First-principles data

SnBr2 (space group Pnma), neutral Sn vacancy, 24-atom cell, Br-rich by r2SCAN (remark: doubtful: it includes the strain energy of another functional's geometry) → formation energy E_f -0.56 eV
YSc2AlN4 (yttrium scandium aluminum nitride) (space group P2) by PBE → cell length a 5.494 Å, length of lattice vector b 6.582 Å, c lattice constant 5.505 Å
InAlPAs (space group R3m), (11-20) surface, 4.1 Å film by RPBE → EA 3.45 eV
In4AlAs2Sb3(11-20) slab (space group R3m), 6.8 Å film by PBEsol → calculated bandgap energy 0.26 eV
HfSn3Ge2Si2O16 (space group P1) by MACE-MPA-0 (machine-learned potential) → formation energy -2.17 eV/atom
LiCdO2 (lithium cadmium oxide) (space group R-3m), (11-20) face, 4.8 Å film by vdW-DF-C09 → calculated bandgap energy 0.00 eV
Hf2N2O(100) slab (space group C2/m), 4.4 Å film by optB88-vdW → ionization potential 4.84 eV
orthorhombic stannous sulfide(110) slab (space group Pnma), 3.8 Å film by PBE0@PBE → ionization potential 6.01 eV; vs measured: SnS (Pnma): ionisation energy 4.71 eV (single crystal, 300 K, XPS)